Q: What does LAK on r2SCAN geometries give for a Ga atom (bonded to 5 O; 3.92 Å from the defect) at an O vacancy holding one H (charge -1; as H on metal; the missing O was bonded to 1 In and 2 Ga; nearest metals Ga at 1.4 Å, Ga at 1.6 Å, In at 2.4 Å, Ga at 2.8 Å and Ga at 3.4 Å) in amorphous ternary oxide containing indium and gallium in a mole ratio of 1 to 5 (remark: such values missed their lab check; a learned potential made the glass; metals trap two of the electrons, and in HSE06 such forms are almost never as stable as charge +1; the sign means little, as η is near 1)?
A: The C_Q(⁷¹Ga) is -10.5 MHz.

Q: What does DFT-r2SCAN give for a Ga atom (bonded to 5 O and 1 H; to 5 O without the defect; 2.02 Å from the defect) at interstitial H (charge -1; as H on metal; nearest metals Ga at 1.6 Å, Ga at 2.0 Å, Ga at 2.7 Å, Ga at 2.9 Å and Ga at 2.9 Å) in Ga2O3 in the amorphous phase (remark: such values missed their lab check; a learned potential made the glass; usually not the lowest form at this charge)?
A: The C_Q(⁷¹Ga) is 15.8 MHz and the asymmetry parameter η of the electric field gradient tensor is 0.51.

Task: estimate the DFT-r2SCAN result for a Ga atom (bonded to 4 O at 1.81 to 1.87 Å) in amorphous multicomponent oxide with In, Ga and Zn cations in a mole ratio of 1:1:2 (defect-free, melt-quenched sample 7) (remark: such values missed their lab check; a learned potential made the glass).
Answer: C_Q(⁷¹Ga) 18.9 MHz and asymmetry parameter η of the electric field gradient tensor 0.42

Task: estimate the HSE06 on r2SCAN geometries result for a Ga atom (with a share of the trapped electrons; neighbours O at 1.86, 1.91 and 1.91 Å; nearest metal Zn at 2.57 Å; 1.55 Å from the defect) at an O vacancy (charge 0; the missing O was bonded to 1 Ga and 2 Zn; nearest metals Ga at 1.5 Å, Zn at 1.6 Å, Zn at 1.7 Å, Zn at 3.5 Å and Zn at 3.6 Å) in amorphous ternary oxide containing gallium and zinc in a mole ratio of 1 to 1 (remark: such values missed their lab check; a learned potential made the glass).
Answer: C_Q(⁷¹Ga) -22.6 MHz and asymmetry parameter η of the electric field gradient tensor 0.47

Q: What does LAK on r2SCAN geometries give for a Ga atom (bonded to 5 O; to 4 O without the defect; 2.74 Å from the defect) at an O vacancy with one H 6.0 Å away (charge -1; as H on metal; the missing O was bonded to 1 In and 2 Ga; the metals nearest to the vacant site are In at 2.0 Å, Zn at 2.3 Å, Ga at 2.5 Å, Ga at 3.0 Å and In at 3.1 Å) in amorphous multicomponent oxide with In, Ga and Zn cations in a mole ratio of 2:3:1 (remark: such values missed their lab check; a learned potential made the glass; it may ionize in a larger cell; metals trap two of the electrons, and in HSE06 such forms are almost never as stable as charge +1)?
A: The C_Q(⁷¹Ga) is 7.5 MHz.

Q: What does LAK on r2SCAN geometries give for a Ga atom (bonded to 5 O; to 6 O without the defect; 2.23 Å from the defect) at an O vacancy (charge +2; the missing O was bonded to 2 In and 2 Ga; nearest metals Ga at 2.2 Å, Ga at 2.3 Å, In at 2.3 Å, In at 2.4 Å and Ga at 3.6 Å) in amorphous ternary oxide containing indium and gallium in a mole ratio of 3 to 1 (remark: such values missed their lab check; a learned potential made the glass)?
A: The C_Q(⁷¹Ga) is 18.9 MHz.

Q: What does DFT-r2SCAN give for a Ga atom (bonded to 4 O at 1.82 to 1.90 Å) in amorphous multicomponent oxide with In, Ga and Zn cations in a mole ratio of 1:3:6 (defect-free, melt-quenched sample 6) (remark: such values missed their lab check; a learned potential made the glass; the sign means little, as η is near 1)?
A: The C_Q(⁷¹Ga) is -10.8 MHz and the asymmetry parameter η of the electric field gradient tensor is 0.92.

Q: What does DFT-r2SCAN give for a Ga atom (bonded to 6 O; to 5 O without the defect; 3.49 Å from the defect) at an O vacancy with one H 3.5 Å away (charge -1; as H on metal; the missing O was bonded to 3 In and 1 Zn; the metals nearest to the vacant site are Zn at 1.5 Å, Zn at 1.7 Å, Zn at 1.8 Å, Zn at 2.4 Å and Zn at 3.2 Å) in InGaZnO4 in the amorphous phase (remark: such values missed their lab check; a learned potential made the glass; metals trap two of the electrons, and in HSE06 such forms are almost never as stable as charge +1; includes a lasting rearrangement of the glass)?
A: The C_Q(⁷¹Ga) is 14.5 MHz and the asymmetry parameter η of the electric field gradient tensor is 0.81.

Task: estimate the LAK on r2SCAN geometries result for a Ga atom (bonded to 4 O; to 5 O without the defect; 3.75 Å from the defect) at an O vacancy holding one H (charge -1; as H on metal; the missing O was bonded to 2 Ga and 1 Zn; nearest metals Ga at 1.3 Å, Ga at 1.7 Å, Zn at 2.1 Å, Ga at 3.0 Å and Ga at 3.5 Å) in amorphous multicomponent oxide with In, Ga and Zn cations in a mole ratio of 1:4:1 (remark: such values missed their lab check; a learned potential made the glass; metals trap two of the electrons, and in HSE06 such forms are almost never as stable as charge +1).
Answer: C_Q(⁷¹Ga) 20.2 MHz

Task: estimate the LAK on r2SCAN geometries result for a Ga atom (bonded to 4 O; 3.87 Å from the defect) at an O vacancy holding one H (charge +1; as H on metal; the missing O was bonded to 1 Ga and 2 Zn; nearest metals Zn at 1.7 Å, Zn at 1.9 Å, Ga at 2.4 Å, Zn at 2.8 Å and Zn at 2.8 Å) in amorphous Ga-Zn oxide (Ga:Zn = 1:5) (remark: such values missed their lab check; a learned potential made the glass).
Answer: C_Q(⁷¹Ga) 7.0 MHz

Task: estimate the HSE06 on r2SCAN geometries result for a Ga atom (bonded to 4 O; 3.90 Å from the defect) at an O vacancy (charge +2; the missing O was bonded to 3 In and 2 Zn; nearest metals In at 2.3 Å, Zn at 2.5 Å, In at 2.5 Å, Zn at 2.5 Å and In at 2.6 Å) in amorphous multicomponent oxide with In, Ga and Zn cations in a mole ratio of 4:1:1 (remark: such values missed their lab check; a learned potential made the glass; includes a lasting rearrangement of the glass).
Answer: C_Q(⁷¹Ga) 21.7 MHz

Task: estimate the DFT-r2SCAN result for a Ga atom (bonded to 5 O; 3.84 Å from the defect) at an O vacancy (charge 0; the missing O was bonded to 4 Zn; nearest metals Zn at 1.6 Å, Zn at 1.7 Å, Zn at 1.8 Å, Zn at 1.8 Å and Ga at 3.5 Å) in amorphous multicomponent oxide with In, Ga and Zn cations in a mole ratio of 1:1:4 (remark: such values missed their lab check; a learned potential made the glass).
Answer: C_Q(⁷¹Ga) -23.2 MHz and asymmetry parameter η of the electric field gradient tensor 0.39

Task: estimate the LAK on r2SCAN geometries result for a Ga atom (bonded to 4 O; 3.52 Å from the defect) at interstitial H (charge -1; as H on metal; nearest metals Ga at 1.7 Å, In at 1.8 Å, Zn at 3.0 Å, In at 3.0 Å and Zn at 3.1 Å) in amorphous In-Ga-Zn oxide (In:Ga:Zn = 2:1:2) (remark: such values missed their lab check; a learned potential made the glass; usually not the lowest form at this charge; includes a lasting rearrangement of the glass).
Answer: C_Q(⁷¹Ga) -13.3 MHz

Q: What does LAK on r2SCAN geometries give for a Ga atom (bonded to 4 O; to 5 O without the defect; 3.85 Å from the defect) at interstitial H (charge -1; as H on metal; nearest metals Ga at 1.5 Å, Zn at 2.0 Å, Ga at 3.0 Å, Ga at 3.3 Å and Ga at 3.3 Å) in amorphous ternary oxide containing gallium and zinc in a mole ratio of 5 to 1 (remark: such values missed their lab check; a learned potential made the glass; usually not the lowest form at this charge; includes a lasting rearrangement of the glass)?
A: The C_Q(⁷¹Ga) is 28.8 MHz.

Q: What does LAK on r2SCAN geometries give for a Ga atom (bonded to 4 O; 3.20 Å from the defect) at interstitial H (charge -1; as H on metal; nearest metals In at 1.9 Å, In at 1.9 Å, Ga at 3.2 Å, Ga at 3.3 Å and Ga at 3.3 Å) in amorphous multicomponent oxide with In, Ga and Zn cations in a mole ratio of 3:1:1 (remark: such values missed their lab check; a learned potential made the glass; usually not the lowest form at this charge)?
A: The C_Q(⁷¹Ga) is -18.8 MHz.

Q: What does HSE06 on r2SCAN geometries give for a Ga atom (bonded to 4 O; 2.95 Å from the defect) at an O vacancy holding two H (charge +2; as one H on metal and a hydroxyl; the missing O was bonded to 3 Ga; nearest metals Ga at 1.8 Å, Ga at 2.3 Å, Ga at 2.7 Å, Ga at 3.0 Å and Ga at 3.0 Å) in amorphous ternary oxide containing indium and gallium in a mole ratio of 1 to 2 (remark: such values missed their lab check; a learned potential made the glass)?
A: The C_Q(⁷¹Ga) is 23.2 MHz.